a-SiO2 with an OH site density of 4.1 sites/nm², reaction O-H* + Ru(dmbd)(CO)3 → O-Ru(CO)3(dmbd·H)* (Ru(dmbd)(CO)3 = tricarbonyl(2,3-dimethylbutadiene)ruthenium) at a full inhibitor layer of trimethoxy(propyl)silane (bound by Si(nPr)(OMe)3 + H* → SiC5H13O2* + CH4O; 2.8 per nm²), 1.45 nm² supercell, gas pressure 10 Pa by transition-state theory on ωB97M-V//r²SCAN+rVV10 (remark: not checked against measurements; from a constrained structure, not a true saddle; one patch of a glass that a learned potential made; the slab has a lower form; with estimated vibrations) -> log10 of the rate constant of the reaction from the adsorbed state in s⁻¹ (250 °C) -39.7
a-Al2O3 with an OH site density of 7.2 sites/nm², reaction Mo(CO)6 → Mo(CO)5* + CO at a full inhibitor layer of isopropanol (bound by iPrOH + OH* → C3H7O* + H2O; 3.6 per nm²), 1.11 nm² supercell, gas pressure 10 Pa by transition-state theory on HSE06-D3(BJ)//r²SCAN+rVV10 (remark: not checked against measurements; a surface atom is drawn up, over an unknown barrier; from a constrained structure, not a true saddle; one patch of a glass that a learned potential made; the slab has a lower form; with estimated vibrations) -> log10 of the rate constant of the reaction from the adsorbed state in s⁻¹ (250 °C) -33.2
amorphous Si3N4 with 4.3 NH2 and 4.3 NH per nm², reaction Ru(chd)(CO)3 → RuC9H8O3(NH2)* (in which the surface's Si-N bond parts, with what it took from the surface in brackets; Ru(chd)(CO)3 = tricarbonyl(1,3-cyclohexadiene)ruthenium) at a full inhibitor layer of butanal (bound by butanal → C4H8O*; 0.9 per nm²), 1.16 nm² cell, gas at 10 Pa by transition-state theory on HSE06-D3(BJ)//r²SCAN+rVV10 (remark: not checked against measurements; its edge-sharing tetrahedra may be unusually reactive; one patch of a glass that a learned potential made; the slab has a lower form; with estimated vibrations) -> log10 of the rate constant of the reaction from the adsorbed state in s⁻¹ (250 °C) -1.6